Simulation summary

| Crystal | Space group | Case | Functional | Remark | Result |
|---|---|---|---|---|---|
| HfCd₂ | P6₃/mmc, no. 194 | -2% (0001) biaxial strain | PBEsol | - | DOS near EF (about ±0.4 eV) 0.939 states/eV per atom; energy relative to the unstrained structure 10.88 meV/atom; mean in-plane stress (negative in compression) -4.363 GPa |
| Hf₂WVO₈ | Cmmm, no. 65 | - | LDA | - | DOS near EF (about ±0.4 eV) 0.516 states/eV per atom; spin polarisation near the Fermi level 47.68 %; highest spin moment of any atom 2.217 Bohr magnetons |
| TaNbCN | Amm2, no. 38 | relaxed from Pm | LDA | - | DOS near EF (about ±0.4 eV) 0.414 states/eV per atom |
| WSi3O8 | Cmmm | - | PBE+U | - | DOS near EF (about ±0.4 eV) 0.341 states/eV per atom |
| La2BiSb3 | Aem2 | -1% biaxial strain in the (001) plane | PBEsol | doubtful | DOS near EF (about ±0.4 eV) 0.430 states/eV per atom; energy relative to the unstrained structure 2.102 meV/atom |
| TaSiC2 | P3m1 | +1% biaxial strain in the (10-10) plane | r2SCAN | - | DOS near EF (about ±0.4 eV) 0.296 states/eV per atom |
| Ta₅MoC₆ | C2/m, no. 12 | sheared by +3.6% between the [010] and [001] axes | LAK | - | DOS near EF (about ±0.4 eV) 0.320 states/eV per atom |
| Ca2Ni6P5 | I4/mmm | at 6 GPa | PBEsol | - | DOS near EF (about ±0.4 eV) 0.524 states/eV per atom |
| NbMoS₂Se₂ | Pm, no. 6 | - | PBE+D3(BJ) | doubtful | DOS near EF (about ±0.4 eV) 0.499 states/eV per atom |
| CoAuCu | P3m1, no. 156 | - | optB88-vdW | - | DOS near EF (about ±0.4 eV) 0.964 states/eV per atom; highest spin moment of any atom 1.675 Bohr magnetons |
| Al4Zr2C5 | R-3m | - | PBEsol | - | DOS near EF (about ±0.4 eV) 0.175 states/eV per atom |
| Ti₈N₅ | P4̄m2, no. 115 | ε_biax = +1.5% in the (100) plane, all other strains zero | LDA | - | DOS near EF (about ±0.4 eV) 0.585 states/eV per atom |